{"compound": "Zr3Rh2PdAlIn2", "space_group": "Amm2", "system": "(001) biaxial strain, ε∥ = +2%, ε⊥ = 0", "method": "DFT (PBEsol)", "DOS near EF (about ±0.2 eV) [states/eV per atom]": 0.555, "strain energy per atom [meV/atom]": 13.23, "average in-plane normal stress (+ tensile, − compressive) [GPa]": 5.542}
{"compound": "TaVAu4Ni2", "space_group": "C222", "method": "r2SCAN meta-GGA", "DOS near EF (about ±0.2 eV) [states/eV per atom]": 0.592, "spin polarization near EF [%]": 35.95, "highest spin magnetic moment among all atomic sites [μ_B]": 2.258}
{"compound": "MoPd", "space_group": "Pm-3m", "method": "r2SCAN meta-GGA", "DOS near EF (about ±0.2 eV) [states/eV per atom]": 1.635, "average vF [10⁵ m/s]": 3.529, "energy difference ΔE with respect to the Pmma phase [meV/atom]": 528.7}
{"compound": "Mn2Co3Ge", "space_group": "P-3m1", "system": "at p = 6 GPa", "method": "r2SCAN+rVV10", "DOS near EF (about ±0.2 eV) [states/eV per atom]": 0.331, "spin polarization near EF [%]": 86.11, "highest spin magnetic moment among all atomic sites [μ_B]": 3.139}